## clean (110) facet of Mo, reaction MoOCl4 → MoOCl3* + Cl* at a full inhibitor layer of butanal (bound by butanal → C4H7O* + ½ H2; 5.9 per nm²), 1.54 nm² cell, gas at 10 Pa
transition-state theory on optB88-vdW//r2SCAN+rVV10 results
remark: not checked against measurements; an unconfirmed saddle; each molecule is taken to wait as the bound ion; the adsorbed precursor is ionized, so this holds only at about one per cell; the inhibitors move aside, over an unknown barrier; with estimated vibrations
log10 of the rate constant of the reaction from the adsorbed state in s⁻¹ (400 °C): -3.2

## α-cristobalite SiO2(101) with 4.9 single silanols per nm², reaction aniline → NHPh* + H* (by N-H scission, opening one of the surface's Si-O bonds), 1.63 nm² cell, gas at 10 Pa
transition-state theory on optB88-vdW//r2SCAN+rVV10 results
remark: r2SCAN+rVV10 missed its lab check on sticking probabilities; with estimated vibrations
log10 of the rate constant of the reaction from the adsorbed state in s⁻¹ (250 °C): -7.4

## amorphous MoO3 with 4.1 × 10¹⁴ OH/cm² (model of Mo native oxide), reaction [C2H3O2]* + Ru(tmm)(CO)3 → [C2H3O2]Ru(tmm)(CO)2* + CO (Ru(tmm)(CO)3 = tricarbonyl(trimethylenemethane)ruthenium) at a full inhibitor layer of acetic acid (bound by AcOH + OH* → C2H3O2* + H2O; 4.1 per nm²), 1.46 nm² cell, gas at 10 Pa
transition-state theory on HSE06-D3(BJ)//r2SCAN+rVV10 results
remark: not checked against measurements; a structure isn't fully relaxed; from a constrained structure, not a true saddle; one patch of a glass that a learned potential made; the reference layer relaxed to a lower form; with estimated vibrations
log10 of the rate constant of the reaction from the adsorbed state in s⁻¹ (250 °C): -7.3

## amorphous Si3N4, surface groups: 4.3 NH2/nm² + 4.3 NH/nm², reaction MoOF4 → MoOF3* + F*, 1.16 nm² cell, gas at 10 Pa
transition-state theory on optB88-vdW//r2SCAN+rVV10 results
remark: r2SCAN+rVV10 missed its lab check on sticking probabilities; an electron probably moves on adsorption; its edge-sharing tetrahedra may be unusually reactive; one patch of a glass that a learned potential made; the slab has a lower form; with estimated vibrations
log10 of the rate constant of the reaction from the adsorbed state in s⁻¹ (250 °C): 2.2

## amorphous Ta2O5 surface bearing 4.7 OH groups per nm², reaction [C5H7O2]* + HfCl4 → Cl* + [C5H7O2]HfCl3* at a full inhibitor layer of acetylacetone (enol) (bound by Hacac + OH* → C5H7O2* + H2O; 3.1 per nm²), 1.27 nm² cell, gas at 10 Pa
transition-state theory on optB88-vdW//r2SCAN+rVV10 results
remark: not checked against measurements; from a constrained structure, not a true saddle; one patch of a glass that a learned potential made; the slab has a lower form; the top may be a constrained point on the way into the layer; with estimated vibrations
log10 of the rate constant of the reaction from the adsorbed state in s⁻¹ (250 °C): 0.8

## clean (0001) facet of Ru, reaction [C5H7O2]* + Ru(chd)(CO)3 → [C5H7O2]Ru(chd)(CO)2* + CO (Ru(chd)(CO)3 = tricarbonyl(1,3-cyclohexadiene)ruthenium) at a full inhibitor layer of acetylacetone (enol) (bound by Hacac → C5H7O2* + ½ H2; 2.5 per nm²), less one molecule per cell,, 1.57 nm² cell, gas at 10 Pa
transition-state theory on rev-vdW-DF2//r2SCAN+rVV10 results
remark: not checked against measurements; an unconfirmed saddle; with estimated vibrations
log10 of the rate constant of the reaction from the adsorbed state in s⁻¹ (250 °C): -11.7

## amorphous Al2O3 surface bearing 7.2 OH groups per nm², reaction O-H* + MoF6 → O-MoF5* + HF at a full inhibitor layer of ethanol (bound by EtOH + OH* → C2H5O* + H2O; 5.4 per nm²), less one molecule per cell,, 1.11 nm² cell, gas at 10 Pa
transition-state theory on rev-vdW-DF2//r2SCAN+rVV10 results
remark: not checked against measurements; one patch of a glass that a learned potential made; the slab has a lower form; with estimated vibrations
log10 of the rate constant of the reaction from the adsorbed state in s⁻¹ (400 °C): 3.0

## clean (110) facet of W, reaction HfCp(NMe2)3 → C11H22HfN3* + H* (by C-H scission; HfCp(NMe2)3 = (cyclopentadienyl)tris(dimethylamido)hafnium) at a full inhibitor layer of butylphosphonic acid (bound by BuPO3H2 → PC4H10O3* + ½ H2; 5.4 per nm²), less one molecule per cell,, 1.48 nm² cell, gas at 10 Pa
transition-state theory on rev-vdW-DF2//r2SCAN+rVV10 results
remark: not checked against measurements; from a constrained structure, not a true saddle; the reference layer relaxed to a lower form; with estimated vibrations
log10 of the rate constant of the reaction from the adsorbed state in s⁻¹ (250 °C): -50.3

## amorphous HfO2 surface bearing 6.7 OH groups per nm², reaction Hf(NMe2)4 → HfC8H24N4(H)* (in which the surface's O-H bond parts, with what it took from the surface in brackets; Hf(NMe2)4 = tetrakis(dimethylamido)hafnium) at a full inhibitor layer of bis(dimethylamino)dimethylsilane (bound by SiMe2(NMe2)2 + H* → SiC4H12N* + C2H7N; 1.7 per nm²), less one molecule per cell,, 1.19 nm² cell, gas at 10 Pa
transition-state theory on optB88-vdW//r2SCAN+rVV10 results
remark: not checked against measurements; one patch of a glass that a learned potential made; other bonds change too; with estimated vibrations
log10 of the rate constant of the reaction from the adsorbed state in s⁻¹ (250 °C): 8.7

## clean TiN(100) surface, reaction Si2Cl6 → Si(SiCl3)Cl2* + Cl*, 1.16 nm² cell, gas at 10 Pa
transition-state theory on optB88-vdW//r2SCAN+rVV10 results
remark: r2SCAN+rVV10 missed its lab check on sticking probabilities; a lower path may exist; an unconfirmed saddle; the adsorbed molecule has a nearly broken bond; with estimated vibrations
log10 of the rate constant of the reaction from the adsorbed state in s⁻¹ (250 °C): 10.2

## amorphous TiO2 surface bearing 4.1 OH groups per nm², reaction [C2H3O2]* + Ru(tmm)(CO)3 → [C2H3O2]Ru(tmm)(CO)2* + CO (Ru(tmm)(CO)3 = tricarbonyl(trimethylenemethane)ruthenium) at a full inhibitor layer of acetic acid (bound by AcOH + OH* → C2H3O2* + H2O; 4.1 per nm²), less one molecule per cell,, 1.46 nm² cell, gas at 10 Pa
transition-state theory on optB88-vdW//r2SCAN+rVV10 results
remark: not checked against measurements; an unconfirmed saddle; one patch of a glass that a learned potential made; with estimated vibrations
log10 of the rate constant of the reaction from the adsorbed state in s⁻¹ (250 °C): -6.1